the study of a defect (r2SCAN, against HSE06's band edges) run on Ru2S3Se (space group P2_1), Sb replacing Se finished: defect formation energy at mid-gap under the most favorable growth conditions = 1.84 eV, defect formation energy at mid-gap on the lowest-energy site under the most favorable growth conditions = 1.84 eV
HSE06, as a correction to r2SCAN+rVV10 run on Na2W2O7 (space group Cmc21), (010) surface finished: E_vac − E_VBM (HSE06) = 7.57 eV, E_vac − EC (HSE06) = 4.01 eV